{"compound": "monoclinic hafnium dioxide", "space_group": "P2_1/c, no. 14", "system": "Te_O, O site, CN = 3 (Hf), d_avg = 2.08 Å, M = 1 μB (q = +3), 0 μB (q = +2), metastable at q = +3", "method": "DD-r2SCAN", "remark": "it has rearranged away from the named sites; one charge is never the lowest (negative U); such values missed their lab check", "emission width at 0 K (electron capture at charge +3) [eV]": 0.52}